{"formula": "SiI₃OH adsorbate on Mo₅Si₃(110), Si-terminated", "xc": "r2SCAN+rVV10//rev-vdW-DF2", "remark": "the same calculation in rev-vdW-DF2 missed its lab check", "adsorption energy (negative values indicate binding) [eV]": -1.05, "formation energy (gas-phase reference states: H₂O, SiH₄, HI, H₂) [eV]": -4.00}
{"formula": "SiH3(NEt2) adsorbed on bare monoclinic HfO2(-111)", "case": "associative (non-dissociative) adsorption at 0.76 nm⁻²", "xc": "r2SCAN+rVV10", "remark": "not checked against measurements", "E_ads (negative for stable adsorption) [eV]": -1.90}
{"formula": "Al(Me-amd)(C₂H₅)₂ on NiAl(110) terminated by both Al and Ni", "case": "Me-amd: N,N'-dimethylacetamidinate", "xc": "rev-vdW-DF2", "remark": "this method missed its lab check", "adsorption energy (negative values indicate binding) [eV]": -1.47, "formation energy relative to Al(s), CH₄(g), NH₃(g) and H₂(g) [eV]": 4.67}
{"formula": "H₂O on the 2×1 reconstructed Si(100) surface terminated by one Br per dimer atom", "case": "associative (non-dissociative) adsorption at 0.85 nm⁻²", "xc": "HSE06-D3//r2SCAN+rVV10", "remark": "not checked against measurements", "E_ads (negative for stable adsorption) [eV]": -0.24}
{"formula": "Al(N(CH₃)₂)Cl₂ bound to the Al termination of γ-TiAl(110)", "xc": "rev-vdW-DF2", "remark": "this method missed its lab check", "adsorption energy (negative values indicate binding) [eV]": -2.45, "formation energy with Al(s), CH₄(g), NH₃(g), HCl(g) and H₂(g) as reference species [eV]": -2.99}
{"formula": "adsorbed CH₃CH₂CHCH₂ on Ru(0001)", "xc": "r2SCAN+rVV10//rev-vdW-DF2", "remark": "the same calculation in rev-vdW-DF2 missed its lab check", "adsorption energy (negative values indicate binding) [eV]": -1.92, "formation energy relative to CH₄(g) and H₂(g) [eV]": 1.97}
{"formula": "Mo(CO)₆ on bare TiO₂ anatase (101)", "case": "associative (non-dissociative) adsorption at 0.86 nm⁻²", "xc": "HSE06-D3//r2SCAN+rVV10", "remark": "not checked against measurements", "E_ads (negative for stable adsorption) [eV]": -0.96}
{"formula": "SiHMe3 adsorbed on hydroxylated monoclinic ZrO2(-111), with 4.5 bridging OH per nm²", "case": "associative (non-dissociative) adsorption at 0.75 nm⁻²", "xc": "ωB97M-V//r2SCAN+rVV10", "remark": "not checked against measurements", "E_ads (negative for stable adsorption) [eV]": -0.75}